Computed values

RPBE//rev-vdW-DF2 run on SiH2I2 adsorbate on RuSi(110) in the CsCl structure, terminated by both Ru and Si, carrying 12.3 preadsorbed O per nm², surface cell area 0.97 nm² (remark: the same calculation in rev-vdW-DF2 missed its lab check on clean surfaces; the surface itself rearranges; the layer rearranges into a lower form than its reference; it may split as it lands; the search may have missed a lower arrangement of the layer; may include a further rebuilding of the surface; it binds differently on the clean surface) finished: adsorption energy relative to that on the clean surface (positive = destabilized) = 1.14 eV
optB88-vdW on rev-vdW-DF2 geometries run on bare hexagonal La2O3(0001), ordered monolayer of the alcohol C8H18O (R-OH → RO* + H*, R = octyl, H* on a surface anion), 2.99 molecules per nm², 2 per cell (remark: not checked against measurements; includes a rearrangement of the surface) finished: per-molecule reaction energy ΔE_r (from the uncoated surface and gaseous reactant, ΔE_r < 0 favorable) = -2.00 eV
HSE06 on r²SCAN geometries run on a-In–Ga–Zn–O with cation ratio In:Ga:Zn = 3:2:1, In atom (bonded to 6 O; 3.84 Å from the defect) at an O vacancy holding two H (charge 0; as two H on metals; the missing O was bonded to 1 In, 1 Ga and 1 Zn; nearest metals Ga at 1.8 Å, Zn at 1.9 Å, In at 2.2 Å, Ga at 3.2 Å and Ga at 3.5 Å) (remark: such values missed their lab check, which had only other elements; a learned potential made the glass) finished: C_Q(¹¹⁵In) = -208 MHz
PBEsol on r²SCAN geometries run on an extra Ge atom in amorphous Ta2O5, mean over cells' lowest sites (remark: not checked against measurements; a learned potential made the glass) finished: (2+/0) thermodynamic transition level above the valence band edge = 2.89 eV
DFT (r2SCAN) run on cubic Pd (space group Fm-3m), interstitial fluorine diffusion, at the top of the highest barrier on the 3D diffusion pathway, 4 Pd neighboring F (remark: run without spin, though r2SCAN would give the crystal moments) finished: shortest fluorine-palladium distance = 2.01 Å, F offset from the nearest ideal Pd position = 1.47 Å, fluorine hopping distance = 1.96 Å
RPBE//rev-vdW-DF2 run on reaction CH4* → CH3* + H* on Al-terminated Al3Ta(110) precovered with 8.6 CH3 per nm², surface cell area 1.4 nm² (remark: the layer has a lower arrangement that the search missed; the layer rearranges into a higher form than its reference, and a lower one may exist) finished: energy barrier for the surface reaction from the adsorbed initial state = 3.21 eV, apparent activation energy relative to the gas-phase reactant = 3.27 eV, transition-state destabilisation relative to the clean surface, both energies referenced to the gas (positive = less stable) = 1.39 eV
DFT (r2SCAN) run on heavily doped AlSb (F-43m) with 3.12% substitution of Sb by C ([C] = 5.4×10²⁰ cm⁻³), ordered neutral dopants, r2SCAN+rVV10 lattice parameters of the pristine host, spin-orbit coupling neglected (remark: not checked against measurements) finished: number of mobile holes per impurity atom = 1
ωB97M-V/SMD//B3LYP-D4 run on the aqueous cleavage of the Si-O bond of SiF3-OSiH3 (a cluster model of SiO2) by HF2⁻, 2 further explicit waters, etchant at 1 mol/L, associative path (remark: this method missed its lab check; the change with temperature is unreliable; rough, as its top isn't a saddle) finished: ΔG‡ at 80 °C (maximum rise in G from the reactants or any prior minimum) = 35.3 kJ mol⁻¹, log10 of the per-bond transition state theory rate in s⁻¹ at 80 °C in 1 M etchant = 7.6
optB88-vdW//rev-vdW-DF2 run on the reaction CH3OH* → CH2OH* + H* on Ru(0001) precovered with 1.9 (MeCp) per nm², 1.59 nm² cell (remark: the same calculation in rev-vdW-DF2 missed its lab check on clean surfaces' barriers) finished: energy barrier for the surface reaction from the adsorbed initial state = 0.75 eV, reverse activation energy relative to the separately adsorbed products = 1.00 eV
rev-vdW-DF2 run on Os_1 on clean MgO(100) (remark: the same calculation in r2SCAN+rVV10 missed its lab check on metal adatoms; functionals disagree on its spin) finished: atomic adsorption energy with respect to the isolated atom (negative means binding) = -1.595 eV
r²SCAN-D4//ωB97X-D3(BJ) run on the gas-phase dissociative electron attachment e⁻ + ZrF4(AsH3) → ZrF3(AsH3)⁻ (as loosely held pieces) + F (remark: not checked against measurements) finished: reaction threshold energy from thermochemistry at 0 K = 6.00 eV
HSE06 ΔSCF run on bilayer of a-SiO2 on top of a-InGaZnO4, Ga atom (bonded to 4 O at 1.80 to 1.92 Å; 4.8 Å from the defect's centre; 3.7 Å into the amorphous InGaZnO4 from the interface) at an O vacancy with added N (charge +5; 0.5 Å into the amorphous InGaZnO4 from the interface) in a stack (remark: atoms' shifts narrowly missed their lab check; one small model of the interface; includes a wider rearrangement of the stack; an unsure alignment; atoms move off their sites; the passivant doesn't stay bonded at the defect) finished: ΔBE (Ga 2p, same atom, with defect minus without) = 0.63 eV
DFT (LDA) run on Hf0.5Zr0.5O2:Ca,Ta (6.25 and 12.5 cat%, respectively) in the monoclinic P21/c phase, zero stress, one Hf13Zr13Ta4Ca2O64 special quasirandom structure (SQS) (remark: not checked against measurements) finished: average high-frequency dielectric constant ε_∞ = 5.18
DFT (PBEsol) run on Co diffusion along the Σ7 (321)[-111] symmetric tilt grain boundary in fcc Cu (remark: the same calculation in r2SCAN missed its lab check) finished: E_segr vs the solute in its ground-state site in bulk Cu (<0 = bound) = 0.00 eV
harmonic transition-state theory on rev-vdW-DF2 run on HCl* → Cl* + H* on Al-terminated Ni2Al3(10-11) (remark: this method missed its lab check on barriers) finished: base-10 logarithm of the forward reaction rate constant in s⁻¹ at 200 °C = 12.3, base-10 logarithm of the forward reaction rate constant in s⁻¹ at 300 °C = 12.2, base-10 logarithm of the forward reaction rate constant in s⁻¹ at 400 °C = 12.2, log₁₀(k_−1/s⁻¹), reverse step, per site with θ = 1 for each reacting adsorbate, T = 300 °C = -6.0, log10 of the reactive sticking probability at 300 °C = -0.1
rev-vdW-DF2//r²SCAN+rVV10 run on β-ZrF4(-111), ligand transfer F* + Al(C2H5)3 → C2H5* + AlF(C2H5)2, which hands C2H5 to a top Zr atom (originally bonded to 6 F), 1.80 nm² cell (remark: not checked against measurements) finished: reactant adsorption energy before reaction (negative means binding) = -0.77 eV, reaction energy from the separated reactants to the separated products = 0.17 eV, final-state energy before desorption, relative to the separated reactants = -0.60 eV, desorption energy of the product molecule = 0.78 eV